Calculated properties

PBE gives Ba2SrO3 (P-3m1) a formation energy from the elements of -2.54 eV/atom.

rSCAN predicts that a sheet of copper(I) iodide has a calculated band gap of 2.59 eV.